* Mo (molybdenum) in Im$\bar{3}$m, C-N pair (interstitial C and interstitial N), 108-site supercell, pair separation 2.51 Å, 1 common host neighbor, C coordinated by 6 Mo and N by 4 Mo: PBEsol on rescaled r²SCAN geometries (remark: not checked against measurements; the interaction reaches far, so further shells and periodic images may matter) binding energy of the complex (positive if association is favoured) -0.601 eV
* Al (aluminum) in Fm$\bar{3}$m, Mn-Ti pair (Mn on Al's site and Ti on Al's site), 108-site supercell, pair separation 4.91 Å, ideal site separation 4.88 Å, 2 common host neighbors, antiparallel spins: PBEsol on rescaled r²SCAN geometries (remark: the same calculation in r2SCAN missed its lab check on indium's pairs in Cu and Ag; may not be converged with the k-mesh) binding energy of the complex (positive if association is favoured) 0.064 eV
* Cu (copper) in Fm$\bar{3}$m, Ir-O pair (Ir on Cu's site and interstitial O), 4.07 Å pair in a 108-site cell, 1 host atom common to both first shells, O–Cu coordination number 6: RPBE on rescaled r²SCAN geometries (remark: not checked against measurements) binding energy of the complex (positive if association is favoured) 0.002 eV
* Ru (ruthenium) in P6$_3$/mmc, Ti-F pair (Ti on Ru's site and F off-centre on a vacant Ru site), separated by 1.98 Å, their lattice sites by 2.65 Å, 2 host atoms adjacent to both, 2 Ru around F, 96-site supercell: DFT (r2SCAN) (remark: this method missed its lab check on indium's pairs in Cu and Ag; may include binding to the vacancy beside F; the interaction reaches far, so further shells and periodic images may matter) binding energy of the complex (positive if association is favoured) 0.975 eV